compound & system & method & remark & isotropic ⁷³Ge hyperfine coupling a [MHz] & axial ⁷³Ge hyperfine coupling b (A∥ = a + 2b) [MHz] \\
\hline
germanium & interstitial carbon atom, at the measured lattice, charge +1, spin 1/2, about C2v symmetry, nucleus: Ge with 4 Ge at 2.43 to 2.45 Å, 5.54 Å from the atom with the most spin, mean of 4 alike & DD-PBE0 on HSE06 geometries & the isotropic part lacks core polarization & -3.63 & -0.64 \\